Computed values

compound, symmetry, case, method, remark, result
In4BN2Sb3, R3m, -, PBEsol, doubtful, density of states within about 0.2 eV of the Fermi level 0.350 states/eV per atom
Tl4As3Bi, Amm2, -, vdW-DF-cx, -, density of states within about 0.2 eV of the Fermi level 0.183 states/eV per atom
AgSbSn2, P4/mmm, -, HSE06, -, density of states within about 0.2 eV of the Fermi level 0.562 states/eV per atom; mean Fermi velocity 8.190 10⁵ m/s
Gd2B, R-3m, -, PBEsol+U, -, density of states within about 0.2 eV of the Fermi level 0.980 states/eV per atom; mean Fermi velocity 2.647 10⁵ m/s; spin polarisation near the Fermi level -11.42 %; largest spin moment on one atom 7.102 μB
LaPd2Ga3, P6/mmm, -, OFR2, -, density of states within about 0.2 eV of the Fermi level 0.394 states/eV per atom
CuAg, P4/nmm, -, rev-vdW-DF2, -, density of states within about 0.2 eV of the Fermi level 0.280 states/eV per atom
TiRh7, Fm-3m, "(001) biaxial strain, ε = +3%", HSE06, -, "density of states within about 0.2 eV of the Fermi level 0.846 states/eV per atom; energy relative to the unstrained cell 30.77 meV/atom; mean in-plane stress, positive in tension 11.34 GPa"
2H-VS2, P63/mmc, -, LDA, -, density of states within about 0.2 eV of the Fermi level 0.966 states/eV per atom; largest spin moment on one atom 0.000 μB; spin polarisation near the Fermi level -14.34 %
Pb3Ge7, R3m, -, PBEsol+SOC, -, density of states within about 0.2 eV of the Fermi level 0.281 states/eV per atom
WNb2, P-1, at the lattice parameters of WMo2, TM, -, density of states within about 0.2 eV of the Fermi level 0.838 states/eV per atom
HfTi2Cu3, P-3m1, -, HSE06, -, density of states within about 0.2 eV of the Fermi level 0.412 states/eV per atom; spin polarisation near the Fermi level -12.70 %; largest spin moment on one atom 1.029 μB
Sc2InTe, R3m, at the lattice parameters of Sc2InSe, PBEsol, -, "density of states within about 0.2 eV of the Fermi level 0.716 states/eV per atom; Drude plasma energy (mean over directions) 2.988 eV; Drude plasma energy (in the basal plane) 3.097 eV; Drude plasma energy (along c) 2.758 eV; resistivity times mean free path, ρλ (mean over directions) 18.79 10⁻¹⁶ Ω m²; resistivity times mean free path, ρλ (in the basal plane) 16.60 10⁻¹⁶ Ω m²"
ReB2, R-3m, -, HSE06, -, density of states within about 0.2 eV of the Fermi level 0.212 states/eV per atom
BaPt2Al2, I4/mmm, at the lattice parameters of BaPt2Zn2, HSE12, -, density of states within about 0.2 eV of the Fermi level 0.429 states/eV per atom
Cu2Te2Se, C2/m, at the lattice parameters of Ag2Te2Se, LDA, -, density of states within about 0.2 eV of the Fermi level 0.682 states/eV per atom
Zn5Cu4, I4/mmm, at 4 GPa, r2SCAN+D3(BJ), -, density of states within about 0.2 eV of the Fermi level 0.197 states/eV per atom